Computed values

Crystal  Functional  Remark  Result
Hf<sub>0.71</sub>Lu<sub>0.29</sub>O<sub>0.742</sub>N<sub>0.742</sub> glass  r2SCAN with HSE06's shift  a learned potential made the glass  calculated band gap energy by the Tauc method 3.32 eV; refractive index at a wavelength of 633 nm 2.429
Ge<sub>13</sub>Se<sub>37</sub>S<sub>50</sub> glass  r2SCAN with HSE06's shift  a learned potential made the glass; this method failed a lab check: Tauc gap, between like materials  calculated band gap energy by the Tauc method 1.91 eV
Ge<sub>18</sub>Sb<sub>26</sub>S<sub>56</sub> glass  r2SCAN with HSE06's shift  a learned potential made the glass; this method failed a lab check: Tauc gap, between like materials  calculated band gap energy by the Tauc method 1.43 eV
(SiO<sub>2</sub>)<sub>0.742</sub>(K<sub>2</sub>O)<sub>0.189</sub>(P<sub>2</sub>O<sub>5</sub>)<sub>0.069</sub> glass  r2SCAN with HSE06's shift  a learned potential made the glass  calculated band gap energy by the Tauc method 6.43 eV; refractive index at a wavelength of 633 nm 1.467
(SiO<sub>2</sub>)<sub>0.758</sub>(Ga<sub>2</sub>O<sub>3</sub>)<sub>0.242</sub> glass  r2SCAN with HSE06's shift  a learned potential made the glass  calculated band gap energy by the Tauc method 4.70 eV; refractive index at a wavelength of 633 nm 1.574
Hf<sub>0.91</sub>Al<sub>0.09</sub>O<sub>0.782</sub>N<sub>0.782</sub> glass  r2SCAN with HSE06's shift  a learned potential made the glass  calculated band gap energy by the Tauc method 3.30 eV; refractive index at a wavelength of 633 nm 2.451
(SiO<sub>2</sub>)<sub>0.667</sub>(Li<sub>2</sub>O)<sub>0.2</sub>(B<sub>2</sub>O<sub>3</sub>)<sub>0.133</sub> glass  r2SCAN with HSE06's shift  a learned potential made the glass  calculated band gap energy by the Tauc method 7.11 eV; refractive index at a wavelength of 633 nm 1.522
(TiO<sub>2</sub>)<sub>0.675</sub>(Bi<sub>2</sub>O<sub>3</sub>)<sub>0.25</sub>(BaO)<sub>0.075</sub> glass  r2SCAN with HSE06's shift  a learned potential made the glass  calculated band gap energy by the Tauc method 3.68 eV; refractive index at a wavelength of 633 nm 2.387
(HfO<sub>2</sub>)<sub>0.846</sub>(La<sub>2</sub>O<sub>3</sub>)<sub>0.099</sub>(SiO<sub>2</sub>)<sub>0.055</sub> glass  r2SCAN with HSE06's shift  a learned potential made the glass  calculated band gap energy by the Tauc method 5.61 eV; refractive index at a wavelength of 633 nm 2.070
amorphous Ge30Ga25Zn25W20 oxide  r2SCAN with HSE06's shift  a learned potential made the glass  calculated band gap energy by the Tauc method 4.24 eV; refractive index at a wavelength of 633 nm 1.845
(La<sub>2</sub>O<sub>3</sub>)<sub>0.333</sub>(TiO<sub>2</sub>)<sub>0.413</sub>(HfO<sub>2</sub>)<sub>0.253</sub> glass  r2SCAN with HSE06's shift  a learned potential made the glass  calculated band gap energy by the Tauc method 4.57 eV; refractive index at a wavelength of 633 nm 2.139
Si<sub>0.69</sub>B<sub>0.18</sub>Zr<sub>0.13</sub>O<sub>0.622</sub>N<sub>0.859</sub> glass  r2SCAN with HSE06's shift  a learned potential made the glass  calculated band gap energy by the Tauc method 3.62 eV; refractive index at a wavelength of 633 nm 1.912
(SiO<sub>2</sub>)<sub>0.667</sub>(K<sub>2</sub>O)<sub>0.193</sub>(B<sub>2</sub>O<sub>3</sub>)<sub>0.14</sub> glass  r2SCAN with HSE06's shift  a learned potential made the glass  calculated band gap energy by the Tauc method 6.49 eV; refractive index at a wavelength of 633 nm 1.472
(SiO<sub>2</sub>)<sub>0.913</sub>(Al<sub>2</sub>O<sub>3</sub>)<sub>0.087</sub> glass  r2SCAN with HSE06's shift  a learned potential made the glass  calculated band gap energy by the Tauc method 7.08 eV; refractive index at a wavelength of 633 nm 1.489
(HfO<sub>2</sub>)<sub>0.742</sub>(Nb<sub>2</sub>O<sub>5</sub>)<sub>0.145</sub>(Bi<sub>2</sub>O<sub>3</sub>)<sub>0.113</sub> glass  r2SCAN with HSE06's shift  a learned potential made the glass  calculated band gap energy by the Tauc method 4.22 eV; refractive index at a wavelength of 633 nm 2.155
amorphous Ge44As20Sb6S30  r2SCAN with HSE06's shift  a learned potential made the glass; this method failed a lab check: Tauc gap, between like materials  calculated band gap energy by the Tauc method 0.554 eV